DFT results

[r²SCAN+rVV10] PbCd3Cl8 [R-3m]: chlorine 3p band centre (filled states only, valence band top at zero) = -2.08 eV
[r²SCAN+rVV10] Bi₂AlLiCs₂ [Ibam]: bismuth 6p band centre (filled states only, valence band top at zero) = -1.49 eV
[r²SCAN+rVV10] BiYb₂K₂Sb [P4mm]: bismuth 6s band centre (filled states only, valence band top at zero) = -10.82 eV, Bi 6p orbital occupancy per atom = 4.1, bismuth 6p band centre (filled states only, valence band top at zero) = -2.19 eV, Sb 5s orbital occupancy per atom = 1.5, antimony 5s band centre (filled states only, valence band top at zero) = -9.27 eV, Sb 5p orbital occupancy per atom = 4.1
[DFT (r2SCAN)] U₃Cu₂Se₇ [P6₃]: selenium 4p band centre (filled states only, valence band top at zero) = -3.10 eV
[r²SCAN+rVV10] Sn₃SrTe₄ [P4/mmm]: tellurium 5p band centre (filled states only, valence band top at zero) = -2.76 eV
[r²SCAN+rVV10] NpBaS₃ [Pnma]: sulfur 3p band centre (filled states only, valence band top at zero) = -2.16 eV
[r²SCAN+rVV10] TlCsTeSe₃ [Cmcm]: tellurium 5s band centre (filled states only, valence band top at zero) = -12.47 eV, Te 5p orbital occupancy per atom = 3.4, Se 4p orbital occupancy per atom = 4.6, selenium 4p band centre (filled states only, valence band top at zero) = -2.19 eV
[DFT (r2SCAN)] LaHSe [P6₃/mmc]: selenium 4p band centre (filled states only, valence band top at zero) = -1.34 eV
[r²SCAN+rVV10] ZnPbCs₂Br₆ [Fm3̄m]: zinc 3d band centre (filled states only, valence band top at zero) = -6.17 eV, Br 4p orbital occupancy per atom = 5.6, bromine 4p band centre (filled states only, valence band top at zero) = -1.79 eV
[r²SCAN+rVV10] Sn₂BiCsBr₈ [P1̄]: tin 5s band centre (filled states only, valence band top at zero) = -5.00 eV, Sn 5p orbital occupancy per atom = 1.5, Br 4p orbital occupancy per atom = 5.4, bromine 4p band centre (filled states only, valence band top at zero) = -2.02 eV
[r²SCAN+rVV10] HfCuCsTe₂Se [P2₁/m]: tellurium 5s band centre (filled states only, valence band top at zero) = -11.69 eV, Te 5p orbital occupancy per atom = 4.7, tellurium 5p band centre (filled states only, valence band top at zero) = -3.13 eV, Se 4p orbital occupancy per atom = 4.7, selenium 4p band centre (filled states only, valence band top at zero) = -3.70 eV
[r²SCAN+U+rVV10] CrAgTl₂I₆ [R3]: chromium 3d band centre (filled states only, valence band top at zero) = -2.41 eV, I 5p orbital occupancy per atom = 5.3, iodine 5p band centre (filled states only, valence band top at zero) = -1.84 eV
[r²SCAN+rVV10] In₂Ba₃Se₆ [C2/c]: selenium 4p band centre (filled states only, valence band top at zero) = -1.46 eV
[r²SCAN+rVV10] PbRbBr₂Cl [I4/mcm]: bromine 4p band centre (filled states only, valence band top at zero) = -2.36 eV, Cl 3p orbital occupancy per atom = 5.6, chlorine 3p band centre (filled states only, valence band top at zero) = -2.67 eV
[DFT (r2SCAN)] ZnSr₂TeS₅ [Cmc2₁]: sulfur 3p band centre (filled states only, valence band top at zero) = -2.25 eV
[r²SCAN+rVV10] RbSrInCl6 [P-31c]: chlorine 3p band centre (filled states only, valence band top at zero) = -0.83 eV
[r²SCAN+rVV10] Rb3NaTh2S6 [C2/m]: sulfur 3p band centre (filled states only, valence band top at zero) = -0.91 eV
[DFT (r2SCAN)] PuCuSr₂S₅ [Cmc2₁]: sulfur 3p band centre (filled states only, valence band top at zero) = -2.19 eV
[r²SCAN+rVV10] RbTeS₃ [P1̄]: sulfur 3p band centre (filled states only, valence band top at zero) = -2.27 eV
[r²SCAN+rVV10] Sb₂Te₂S [Pnma]: tellurium 5p band centre (filled states only, valence band top at zero) = -2.36 eV, S 3p orbital occupancy per atom = 4.6, sulfur 3p band centre (filled states only, valence band top at zero) = -3.05 eV
[r²SCAN+rVV10] Cs2SnAs2S6 [P-3m1]: arsenic 4s band centre (filled states only, valence band top at zero) = -10.73 eV, As 4p orbital occupancy per atom = 2.8, S 3p orbital occupancy per atom = 4.7, sulfur 3p band centre (filled states only, valence band top at zero) = -2.36 eV
[r²SCAN+rVV10] RbAsSe₂ [C2/c]: selenium 4p band centre (filled states only, valence band top at zero) = -1.86 eV
[r²SCAN+rVV10] Bi4VTe7 [P-3m1]: tellurium 5s band centre (filled states only, valence band top at zero) = -11.21 eV, Te 5p orbital occupancy per atom = 4.4, tellurium 5p band centre (filled states only, valence band top at zero) = -2.77 eV
[r²SCAN+rVV10] Pu₂AgRbS₄ [Cmcm]: plutonium 5f band centre (filled states only, valence band top at zero) = -1.18 eV, S 3p orbital occupancy per atom = 4.7, sulfur 3p band centre (filled states only, valence band top at zero) = -3.43 eV